crystal & space group & system & functional & remark & result \\
\hline
Ca$_{2}$MgCdN$_{2}$I$_{2}$ & #35 & - & GGA-PBEsol & doubtful & hole mass (harmonic mean over directions) 2.056 m_e \\
Tl$_{2}$Te$_{5}$ & #87 & - & SCAN & - & hole mass (harmonic mean over directions) 0.272 m_e \\
Tl$_{2}$SnSe$_{3}$ & #2 & - & mBJ & - & hole mass (harmonic mean over directions) 0.396 m_e \\
In2GaAlO6 & R3 & at 8 GPa & GGA-PBEsol & - & hole mass (harmonic mean over directions) 1.937 m_e \\
Ge$_{2}$SSe & #11 & - & DFT-LDA & - & hole mass (harmonic mean over directions) 0.413 m_e \\
GaAl$_{4}$P$_{4}$As & #160 & at 6 GPa & r²SCAN & - & hole mass (harmonic mean over directions) 0.358 m_e \\
VI2 & P-3m1 & - & LDA+U & - & hole mass (harmonic mean over directions) 2.015 m_e; largest spin moment on one atom 2.713 μB \\
ScCuOS & Pmm2 & - & optB88-vdW & doubtful: the gap is so narrow that the bands may be inverted & hole mass (harmonic mean over directions) 1.429 m_e \\
PbFe$_{2}$TiO$_{6}$ & #146 & on the lattice of BaFe2TiO6 & PBE+U & doubtful & hole mass (harmonic mean over directions) 1.823 m_e \\
Pb5SnO6 & - & sheet & GGA-PBE & - & hole mass (harmonic mean over directions) 6.615 m_e; mean in-plane Young's modulus of the sheet 17.49 N/m \\
Ag$_{3}$Cu$_{2}$Cl$_{5}$ & #12 & - & GGA-PBEsol & doubtful & hole mass (harmonic mean over directions) 1.785 m_e \\
Lu$_{2}$Si$_{2}$O$_{7}$ & #12 & - & SCAN & - & hole mass (harmonic mean over directions) 2.670 m_e \\
TlNaI$_{2}$ & #123 & - & r2SCAN+rVV10 & - & hole mass (harmonic mean over directions) 0.578 m_e \\
ZnAl$_{2}$SiN$_{4}$ & #6 & - & GGA-PBEsol & - & hole mass (harmonic mean over directions) 0.938 m_e \\
Li2TaNbO6 & Amm2 & - & GGA-PBE & - & hole mass (harmonic mean over directions) 3.202 m_e \\
MgPb2TeO6 & Fm-3m & - & r²SCAN & doubtful & hole mass (harmonic mean over directions) 0.969 m_e \\
Si2GeO6 & C2 & -0.75% uniaxial strain along [100] & GGA-PBE & doubtful & hole mass (harmonic mean over directions) 3.550 m_e \\
BaSrTi2O6 & Fm-3m & +1% biaxial strain in the (001) plane & GLLB-SC & doubtful & hole mass (harmonic mean over directions) 1.312 m_e \\
ScIn$_{2}$GaO$_{6}$ & #146 & +1.5% biaxial strain in the (0001) plane & r²SCAN & - & hole mass (harmonic mean over directions) 1.732 m_e \\
Li3BiO4 & Pmn21 & - & r²SCAN & - & hole mass (harmonic mean over directions) 1.192 m_e \\
HfZr$_{3}$O$_{8}$ & #12 & at 4 GPa & DFT-LDA & doubtful & hole mass (harmonic mean over directions) 0.700 m_e \\
CsInS$_{2}$ & #140 & - & r²SCAN & - & hole mass (harmonic mean over directions) 0.816 m_e \\
ZrNBr & #59 & +1.6% biaxial strain in the (001) plane, other dimensions held & PBE+D3(BJ) & doubtful & hole mass (harmonic mean over directions) 0.643 m_e \\
SnSi$_{5}$C$_{6}$ & #156 & -1.2% biaxial strain in the (10-10) plane & GGA-PBEsol & - & hole mass (harmonic mean over directions) 0.615 m_e; energy relative to the unstrained cell 5.096 meV/atom; mean in-plane stress, positive in tension -6.058 GPa \\